r2SCAN predicts that AlAu₂Zr₃ (Fd3̄m, #227) has an interband ε2 (0.5 eV) of 87, an interband ε2 (0.75 eV) of 56, an interband ε2 (1 eV) of 36, an interband ε2 (1.25 eV) of 31, an interband ε2 (1.5 eV) of 26 and an interband ε2 (2 eV) of 19.
r2SCAN predicts that Ba₂CuGa₃In₄ (P4̄m2, #115) has an interband ε2 (3 eV) of 15 and an interband ε2 (5 eV) of 4.9.
r2SCAN predicts that Sc4GeSe3 (Cmmm) has an interband ε2 (3 eV) of 6.9 and an interband ε2 (5 eV) of 8.1.
r2SCAN gives Ga₅Sc₄Si₂ (P2/m, #10) an interband ε2 (3 eV) of 15 and an interband ε2 (5 eV) of 10.
r2SCAN gives AgAlAu₂ (I4/mmm, #139) an interband ε2 (3 eV) of 7.5 and an interband ε2 (5 eV) of 4.5.
r2SCAN predicts that HfPdPt (I4mm, #107) has an interband ε2 (0.5 eV) of 30, an interband ε2 (0.75 eV) of 31, an interband ε2 (1 eV) of 23, an interband ε2 (1.25 eV) of 23, an interband ε2 (1.5 eV) of 16 and an interband ε2 (2 eV) of 9.9.
r2SCAN predicts that Mg₈NiSn₂ (Immm, #71) has an interband ε2 (0.5 eV) of 29, an interband ε2 (0.75 eV) of 32, an interband ε2 (1 eV) of 24, an interband ε2 (1.25 eV) of 30, an interband ε2 (1.5 eV) of 42 and an interband ε2 (2 eV) of 43.
r2SCAN predicts that Zr3Ru2Zn (P4/mmm) has an interband ε2 (3 eV) of 15 and an interband ε2 (5 eV) of 12.
r2SCAN predicts that Al₂OTi₆ (P3̄m1, #164) has an interband ε2 (0.5 eV) of 59, an interband ε2 (0.75 eV) of 46, an interband ε2 (1 eV) of 43, an interband ε2 (1.25 eV) of 32, an interband ε2 (1.5 eV) of 26 and an interband ε2 (2 eV) of 23.
r2SCAN gives Ga₂Ni₂Zr (P4/nmm, #129) an interband ε2 (3 eV) of 14 and an interband ε2 (5 eV) of 8.2.
r2SCAN predicts that NiTi₅Zn₄ (P4/mmm, #123) has an interband ε2 (0.5 eV) of 55, an interband ε2 (0.75 eV) of 37, an interband ε2 (1 eV) of 24, an interband ε2 (1.25 eV) of 21, an interband ε2 (1.5 eV) of 21 and an interband ε2 (2 eV) of 17.
r2SCAN predicts that SrYGa2 (P4/mmm) has an interband ε2 (0.5 eV) of 29, an interband ε2 (0.75 eV) of 19, an interband ε2 (1 eV) of 17, an interband ε2 (1.25 eV) of 28, an interband ε2 (1.5 eV) of 23 and an interband ε2 (2 eV) of 24.
r2SCAN gives La5PtIn2 (Pbam) an interband ε2 (3 eV) of 6.7 and an interband ε2 (5 eV) of 6.7.
r2SCAN predicts that Ag₂SbTe (Amm2, #38) has an interband ε2 (3 eV) of 11 and an interband ε2 (5 eV) of 6.4.
r2SCAN gives GaLa₃Rh₃ (Cmcm, #63) an interband ε2 (0.5 eV) of 100, an interband ε2 (0.75 eV) of 55, an interband ε2 (1 eV) of 37, an interband ε2 (1.25 eV) of 26, an interband ε2 (1.5 eV) of 20 and an interband ε2 (2 eV) of 19.
r2SCAN predicts that IrTi (Amm2, #38) has an interband ε2 (0.5 eV) of 52, an interband ε2 (0.75 eV) of 45, an interband ε2 (1 eV) of 32, an interband ε2 (1.25 eV) of 27, an interband ε2 (1.5 eV) of 32 and an interband ε2 (2 eV) of 25.